First-principles data

one-shot HSE06 on r²SCAN+rVV10 orbitals and geometries predicts that a substrate-free brookite-type TiO₂ film ((111) orientation, 4 cation layers) (orientation given for a 9.2 × 5.4 × 5.1 Å bulk cell, each surface carrying 7 adsorbed H₂O per 74 Å²) (remark: this method missed its lab check; some molecules are loosely bound and turn easily; sensitive to the arrangement of H; the k-mesh can miss a band edge) has a mean bulk-based ionization potential (IP) of the top and bottom surfaces of 7.63 eV.

one-shot HSE06 on r²SCAN+rVV10 orbitals and geometries gives a free-standing (101) film of 8 cation layers cut from non-polar orthorhombic (Pbcn) Hf0.5Zr0.5O2 (indexed on a 4.9 × 5.7 × 5.2 Å cell, Hf and Zr in alternate planes, with 2 H2O taken up on each face per 41 Å² cell) (remark: this method missed its lab check; it may have no barrier to the lower form; sensitive to the arrangement of H; only metastable; the k-mesh can miss a band edge) a depth of the bulk valence band maximum below the higher of the two surface vacuum levels of 7.78 eV and an ionization energy from the bulk VBM at the surface with the lower vacuum level of 7.66 eV.